DFT results

Calculations on monoclinic Ni5S7O (Cm) with r²SCAN yield an average distance between O and its 3 nearest neighbours of 1.949 Å and an average distance between S and its 3 nearest neighbours of 2.234 Å.
With GGA-PBEsol, we obtain for the (001) facet of monoclinic zinc zirconium fluoride Zn2ZrF8 (C2/m) (8.5 Å thick) a conduction band minimum below the vacuum level of 3.44 eV.
With r²SCAN, we obtain for the (11-20) facet of rhombohedral CsO3Br (R3m) (9.7 Å thick) a conduction band minimum below the vacuum level of 2.10 eV.
With r²SCAN+SOC, we obtain for the (110) facet of tetragonal intermetallic TaCu2Zn3 (P4/mmm) (6.0 Å thick) a density of states within about 0.2 eV of the Fermi energy of 0.573 states/eV per atom.
With PET-MAD-S 1.6 (machine-learned potential), we obtain for SrCa2Ga2 (I4/mmm) (remark: without LO-TO splitting) a maximum zone-center phonon frequency (no LO-TO splitting) of 232 cm⁻¹.
With r²SCAN+rVV10, we obtain for the (100) surface of Ta2VO6 (P42/mnm) (9.5 Å film) (remark: not the ground state) a maximum local spin moment of 2.223 μ_B.
With r²SCAN, we obtain for the point defect Pt_{i}^0 in orthorhombic strontium platinum gallium arsenide Sr2Pt4Ga3As (C222) (30-atom supercell) a density of states within about 0.4 eV of the Fermi energy of 0.369 states/eV per atom.
With HSE12, we obtain for Ba2Ag4Ga3Al (C222) a density of states within about 0.4 eV of the Fermi energy of 0.479 states/eV per atom.
Calculations on the point defect In_{Mg} in tetragonal calcium magnesium phosphide CaMgP (I4/mmm) (1/10 substitution) with GGA-PBEsol yield a ΔE_sub of 0.59 eV.
With HSE06, we obtain for the (001) facet of orthorhombic intermetallic NiAu6Cu5 (Immm) (17.9 Å thick) a density of states within about 0.2 eV of the Fermi energy of 0.253 states/eV per atom.
With optB88-vdW, we obtain for the point defect V_{Mg}^0 in cubic magnesium arsenide Mg4As3 (I-43d) (56-atom supercell) a density of states within about 0.4 eV of the Fermi energy of 0.536 states/eV per atom.
With r²SCAN+D4, we obtain for the (11-20) facet of trigonal ordered In0.75Ga0.25As (P3m1) (8.4 Å thick) a conduction band minimum below the vacuum level of 3.85 eV.
With MS-B86bl, we obtain for the point defect W_{Ti}^0 in orthorhombic titanium tungsten boride TiWB2 (Amm2) (28-atom supercell) a density of states within about 0.4 eV of the Fermi energy of 0.266 states/eV per atom.
With HSEsol, we obtain for trigonal tantalum vanadium nitride TaVN (P3m1) a density of states within about 0.4 eV of the Fermi energy of 0.414 states/eV per atom.
With GGA-PBEsol, we obtain for triclinic iron cobalt palladium boride FeCo2PdB4 (P-1) an E_f of -0.31 eV atom⁻¹.
With SOGGA11, we obtain for the point defect Hf_{Yb} (9-fold site) in orthorhombic intermetallic Yb5Ag3 (Fmmm) (1/20 substitution) (remark: doubtful: it includes the strain energy of another functional's geometry) a ΔE_sub of 1.64 eV.
With r²SCAN+SOC, we obtain for the (100) facet of orthorhombic intermetallic Au2InSn (Pmmn) (8.5 Å thick) a density of states within about 0.2 eV of the Fermi energy of 0.437 states/eV per atom.
Calculations on tetragonal intermetallic Np2Rh2In (P4/mbm) with HISS yield a calculated bandgap of 0.00 eV.
With LDA, we obtain for the point defect B_{i}^0 in hexagonal titanium gallium nitride Ti3GaN2 (P63/mmc) (48-atom supercell) a density of states within about 0.4 eV of the Fermi energy of 0.444 states/eV per atom.
With r²SCAN+SOC, we obtain for the point defect V_{Pd}^0 (site 3 of 5) in tetragonal intermetallic ScPd14Au (P4/mmm) (relative to the pure elements, supercell of 32 atoms) (remark: doubtful: it includes the strain energy of another functional's geometry) an E_form of 1.51 eV.
Calculations on hexagonal Ca3SeC3 (P-6m2) with MACE-MPA-0 (machine-learned potential) yield a volume per atom of 19.1 Å3/atom.
With LDA, we obtain for the (100) facet of tetragonal uranium palladium germanide UPd2Ge2 (I4/mmm) (4.1 Å thick) (remark: not the ground state) a density of states within about 0.2 eV of the Fermi energy of 2.156 states/eV per atom and a spin polarisation near the Fermi level of 67.85 %.
With HSE06, we obtain for the (010) surface of In2PAs (Cm) (8.5 Å film) an average distance from each atom to its closest neighbor of 2.554 Å, a distance between the top and bottom atomic planes of the slab of 7.012 Å and a minimum interatomic distance of 2.519 Å.
Calculations on the (100) surface of HfRuNiSi2 (I-4m2) (5.7 Å film) with TM yield a vacuum work function of 4.57 eV.